NiPd2Au2(001) (No. 139), slab: large | RPBE | E_ads(O) from RPBE: 2.92 eV | *OOH adsorption energy ΔE from RPBE: 4.55 eV | E_ads(O) − E_ads(OOH) (RPBE): -1.63 eV
YPd2Cu6Au4(001) (No. 71) | RPBE | E_ads(O) from RPBE: 0.30 eV | *CO adsorption energy ΔE from RPBE: -0.98 eV | E_ads(O) − E_ads(CO) (RPBE): 1.28 eV